[r2SCAN] Ca1 Cu6 O8 [Fm-3m, cubic], (1 1 0) surface: surface energy γ = 0.90 J/m2
[r2SCAN] Pd1 Sr2 [Pnma, orthorhombic], (1 0 1) surface: surface energy γ = 0.40 J/m2
[r2SCAN+rVV10] C1 Pa1 Ru3 [Pm-3m, cubic], (1 1 1) surface: surface energy γ = 2.27 J/m2
[r2SCAN] Bi2 Ca1 Pd2 Ti1 [I-42d, tetragonal], (1 0 3) surface: surface energy γ = 0.98 J/m2
[PBEsol] Au2 O8 Pd5 [P21/c, monoclinic], (0 1 0) surface: surface energy γ = 1.11 J/m2
[PBEsol] Mg2Rh3Sb [R-3m], (11-20) surface: surface energy γ = 1.41 J/m2
[r2SCAN] BaNi2P8 [I4/mmm], (001) surface, no spin (remark: perhaps lowered by a distortion): surface energy γ = 0.37 J/m2
[r2SCAN] Nb6RhAl [Pm-3], (201) surface: surface energy γ = 2.40 J/m2
[r2SCAN] Bi2 Mg1 O4 [P42/mbc, tetragonal], (1 1 0) surface: surface energy γ = 0.40 J/m2
[r2SCAN] Ca1 Mg1 S8 Tm5 [Immm, orthorhombic], (1 1 0) surface: surface energy γ = 0.65 J/m2
[r2SCAN] H4 Li1 Pd3 [Pbam, orthorhombic], (1 2 0) surface: surface energy γ = 0.76 J/m2
[PBEsol] Ag1 Dy1 Rh1 Sc1 [F-43m, cubic], (1 1 0) surface: surface energy γ = 1.17 J/m2
[r2SCAN] Al1 Be4 Pt1 [P-6m2, hexagonal], (0001) surface: surface energy γ = 1.80 J/m2
[r2SCAN] Al6 O12 Te1 [P-31c, trigonal], (0001) surface: surface energy γ = 1.51 J/m2
[PBEsol] B3 N1 Zr3 [Cmcm, orthorhombic], (0 1 0) surface: surface energy γ = 1.76 J/m2
[r2SCAN] cotunnite HfO2 [Pnma], (101) surface: surface energy γ = 1.42 J/m2